compound & symmetry & system & functional & remark & conduction band minimum below the vacuum level [eV] \\
\hline
FeF2 & P42/mnm & (001) surface, 5.6 Å film & DFT (PBEsol) & not the ground state & 4.34 \\
1T-SSeSn & - & atomically thin sheet, 4 ML & r2SCAN+D3(BJ) & doubtful & 5.07 \\